DFT results

aluminium nitride, Ag<sub>Al</sub> center, charge -2, no free-carrier scattering, 1e20 defects/cm³, averaged over directions
functional: PBEsol (partly with r2SCAN force constants) + T-matrix and Boltzmann transport
remark: the same calculation in r2SCAN missed its lab check on dopants that give free carriers; the defect's scattering is probably a little low; from a small supercell, whose images affect the defect strongly
κ<sub>lat</sub>(200 K): 137 W/mK
κ<sub>lat</sub>(400 K): 88.9 W/mK
κ<sub>lat</sub>(600 K): 66.6 W/mK

4H-carborundum, Sb<sub>Si</sub> center, 4H polytype, hexagonal (h) Si site, charge +1, no free-carrier scattering, 1e20 defects/cm³, averaged over directions
functional: HSE06 (partly with r2SCAN force constants) + T-matrix and Boltzmann transport
remark: the same calculation in r2SCAN missed its lab check on dopants that give free carriers; the defect's scattering is probably a little low; from a small supercell, whose images affect the defect strongly
κ<sub>lat</sub>(200 K): 261 W/mK
κ<sub>lat</sub>(400 K): 133 W/mK
κ<sub>lat</sub>(600 K): 93.0 W/mK

α-Al2O3 [R-3c], Sr on Al's site, charge -1, Sr relaxed off the site, no free-carrier scattering, 1e20 defects/cm³, averaged over directions
functional: HSE06 (partly with r2SCAN force constants) + T-matrix and Boltzmann transport
remark: the same calculation in r2SCAN missed its lab check on dopants that give free carriers; the defect's scattering is probably a little low
κ<sub>lat</sub>(200 K): 42.5 W/mK
κ<sub>lat</sub>(400 K): 20.0 W/mK
κ<sub>lat</sub>(600 K): 13.8 W/mK

diamond (carbon), Y<sub>C</sub> center, neutral, 1 unpaired electron, 1e20 defects/cm³
functional: HSE06 (partly with r2SCAN force constants) + T-matrix and Boltzmann transport
remark: the same calculation in r2SCAN missed its lab check; leaves out scattering by the defect's spin or reorientation; from a small supercell, whose images affect the defect strongly; rough, as an atom is too loosely held to be harmonic
κ<sub>lat</sub>(200 K): 476 W/mK
κ<sub>lat</sub>(400 K): 393 W/mK
κ<sub>lat</sub>(600 K): 371 W/mK

BN [F-43m], W on B's site, neutral, 1 unpaired electron, 1e20 defects/cm³
functional: PBEsol (partly with r2SCAN force constants) + T-matrix and Boltzmann transport
remark: the same calculation in r2SCAN missed its lab check; leaves out scattering by the defect's spin or reorientation; from a small supercell, whose images affect the defect strongly; the force constants are rough; sensitive to a small gap between the defect's levels
κ<sub>lat</sub>(200 K): 285 W/mK
κ<sub>lat</sub>(400 K): 255 W/mK
κ<sub>lat</sub>(600 K): 228 W/mK

germanium, Ni<sub>i</sub> center, neutral, 1e20 defects/cm³
functional: r2SCAN + T-matrix and Boltzmann transport
remark: this method missed its lab check; rough, as an atom is too loosely held to be harmonic
κ<sub>lat</sub>(200 K): 59.9 W/mK
κ<sub>lat</sub>(400 K): 31.9 W/mK
κ<sub>lat</sub>(600 K): 21.9 W/mK

zinc-blende Ge<sub>0.5</sub>Si<sub>0.5</sub> [F-43m], Ru<sub>Ge</sub> center, ordered model, neutral, 1e20 defects/cm³
functional: PBEsol (partly with r2SCAN force constants) + T-matrix and Boltzmann transport
remark: the same calculation in r2SCAN missed its lab check; from a small supercell, whose images affect the defect strongly; the real, disordered material conducts heat much less well
κ<sub>lat</sub>(200 K): 99.8 W/mK
κ<sub>lat</sub>(400 K): 52.8 W/mK
κ<sub>lat</sub>(600 K): 36.4 W/mK

elemental silicon, F<sub>Si</sub> center, charge +1, F relaxed off the site, no free-carrier scattering, 1e20 defects/cm³
functional: PBEsol (partly with r2SCAN force constants) + T-matrix and Boltzmann transport
remark: the same calculation in r2SCAN missed its lab check on dopants that give free carriers; from a small supercell, whose images affect the defect strongly; rough, as an atom is too loosely held to be harmonic
κ<sub>lat</sub>(200 K): 48.3 W/mK
κ<sub>lat</sub>(400 K): 30.2 W/mK
κ<sub>lat</sub>(600 K): 22.6 W/mK

gallium monoarsenide, Ni<sub>Ga</sub> center, charge -1, 2 unpaired electrons, no free-carrier scattering, 1e20 defects/cm³
functional: r2SCAN + T-matrix and Boltzmann transport
remark: this method missed its lab check on dopants that give free carriers; the defect's scattering is probably a little low; leaves out scattering by the defect's spin or reorientation
κ<sub>lat</sub>(200 K): 29.1 W/mK
κ<sub>lat</sub>(400 K): 17.1 W/mK
κ<sub>lat</sub>(600 K): 12.0 W/mK

monoclinic gallia, C<sub>O</sub> center, threefold (two tetrahedral Ga neighbors) O site, neutral, C relaxed off the site, 1e20 defects/cm³, averaged over directions
functional: r2SCAN + T-matrix and Boltzmann transport
remark: this method missed its lab check
κ<sub>lat</sub>(200 K): 26.5 W/mK
κ<sub>lat</sub>(400 K): 12.3 W/mK
κ<sub>lat</sub>(600 K): 8.13 W/mK

MgO [Fm-3m], Co on Mg's site, charge +1, no free-carrier scattering, 1e20 defects/cm³
functional: HSE06 (partly with r2SCAN force constants) + T-matrix and Boltzmann transport
remark: the same calculation in r2SCAN missed its lab check on dopants that give free carriers; the defect's scattering is probably a little low
κ<sub>lat</sub>(200 K): 74.0 W/mK
κ<sub>lat</sub>(400 K): 35.5 W/mK
κ<sub>lat</sub>(600 K): 22.7 W/mK

ZnInGaO4 [R3m], Ca on In's site, ordered model, charge -1, no free-carrier scattering, 1e20 defects/cm³, averaged over directions
functional: PBEsol (partly with r2SCAN force constants) + T-matrix and Boltzmann transport
remark: the same calculation in r2SCAN missed its lab check on dopants that give free carriers; the defect's scattering is probably a little low; the real, disordered material conducts heat much less well
κ<sub>lat</sub>(200 K): 36.2 W/mK
κ<sub>lat</sub>(400 K): 15.3 W/mK
κ<sub>lat</sub>(600 K): 9.66 W/mK

bixbyite indium sesquioxide, Al<sub>i</sub> center, charge +3, no free-carrier scattering, 1e20 defects/cm³
functional: r2SCAN + T-matrix and Boltzmann transport
remark: this method missed its lab check on dopants that give free carriers; the defect's scattering is probably a little low
κ<sub>lat</sub>(200 K): 12.7 W/mK
κ<sub>lat</sub>(400 K): 7.03 W/mK
κ<sub>lat</sub>(600 K): 5.12 W/mK

β-trisilicon tetranitride [P6<sub>3</sub>/m], P<sub>Si</sub> center, charge +1, no free-carrier scattering, 1e20 defects/cm³, averaged over directions
functional: HSE06 (partly with r2SCAN force constants) + T-matrix and Boltzmann transport
remark: the same calculation in r2SCAN missed its lab check on dopants that give free carriers; the defect's scattering is probably a little low; this method makes the pure crystal's conductivity far too high
κ<sub>lat</sub>(200 K): 329 W/mK
κ<sub>lat</sub>(400 K): 128 W/mK
κ<sub>lat</sub>(600 K): 77.3 W/mK

zinc-blende boron monophosphide, C<sub>i</sub> center, charge +1, 1 unpaired electron, no free-carrier scattering, 1e20 defects/cm³
functional: PBEsol (partly with r2SCAN force constants) + T-matrix and Boltzmann transport
remark: the same calculation in r2SCAN missed its lab check on dopants that give free carriers; leaves out scattering by the defect's spin or reorientation; from a small supercell, whose images affect the defect strongly
κ<sub>lat</sub>(200 K): 291 W/mK
κ<sub>lat</sub>(400 K): 135 W/mK
κ<sub>lat</sub>(600 K): 94.8 W/mK

indium monophosphide, Sb<sub>In</sub> center, charge +2, no free-carrier scattering, 1e20 defects/cm³
functional: HSE06 (partly with r2SCAN force constants) + T-matrix and Boltzmann transport
remark: the same calculation in r2SCAN missed its lab check on dopants that give free carriers; the defect's scattering is probably a little low
κ<sub>lat</sub>(200 K): 65.7 W/mK
κ<sub>lat</sub>(400 K): 33.5 W/mK
κ<sub>lat</sub>(600 K): 21.8 W/mK